Lu3Sb5O12 in I-43m, No. 217
functional: DD-r2SCANH with spin-orbit coupling
energy by which the lowest direct gap exceeds the band gap with the DD-r2SCANH functional: 0.01 eV

NiTi6N4 in Cmcm
functional: r2SCAN meta-GGA
bulk modulus: 237 GPa

Ca2RuGe2 in C2/m, No. 12
functional: r2SCAN+rVV10
rigidity modulus: 42 GPa
elastic modulus: 105 GPa

TaW in Cmmm, No. 65
functional: Ziman's formula (on r2SCAN's electron-phonon coupling, with PBEsol's spin-orbit correction)
temperature coefficient of the phonon-limited resistivity at room temperature (r2SCAN, with any spin-orbit correction): 0.361 % per K

Sc2SnP (10-14) surface in R-3m, No. 166
functional: r2SCAN meta-GGA
workfunction: 3.65 eV

Na4PbO4 in P-1
functional: r2SCAN meta-GGA
r2SCAN-BTE κl ∥ a at room temperature: 2.38 W m⁻¹ K⁻¹
κph(300 K) parallel to b from the Peierls–Boltzmann equation at the r²SCAN level: 2.48 W m⁻¹ K⁻¹
c-axis lattice thermal conductivity at room temperature from the Boltzmann transport equation with r2SCAN: 2.21 W m⁻¹ K⁻¹
mean free path above which phonons carry half of the heat at room temperature (Boltzmann transport, r²SCAN): 25.9 nm
isotopically pure average lattice thermal conductivity at room temperature (r2SCAN, BTE): 2.43 W m⁻¹ K⁻¹
4-phonon to total scattering rate ratio for heat-carrying modes (phonon BTE, r2SCAN, 300 K): 8.6 %

K3VO4 in P213
functional: HSE06 hybrid DFT
computed energy band gap: 5.74 eV

Bi3ScO6 in R-3
functional: strained cells' stresses (r2SCAN+rVV10)
longitudinal elastic stiffness given to AMSET: 131 GPa